Compound & Space group & Case & Theory & Remark & Valence band maximum below the vacuum level [eV] & expt. \\
\hline
monoclinic BaSe2 & C2/c & (010) facet, 9.6 Å film & DFT-LDA & - & 4.2 & - \\
matlockite-type SmOCl & - & (100) facet, 3.9 Å film & r2SCAN meta-GGA & - & 6.5 & - \\
monoclinic SnPtS4 & C2/m & nanosheet, 2 layers & DFT (PBE) & - & 6.1 & - \\
YVO4 & I41/amd & (110) surface, 10.1 Å film & HSE06 hybrid DFT & - & 8.6 & - \\
HfSSe & - & neutral Hf monovacancy (V(Hf)) in a sheet, 36-atom cell & WC & doubtful & 6.1 & - \\
6H-CdI2 & P3m1 & sheet, 2 layers & PBEsol+D3 & - & 6.3 & - \\
zinc-blende AlAs & F-43m & (110) surface, 6.1 Å film & DFT (PBEsol) & - & 5.4 & AlAs (F-43m): ionisation energy = 6 eV \\
Li2HCl & R-3m & (11-20) surface, 8.3 Å film & DFT (PBE) & - & 5.4 & - \\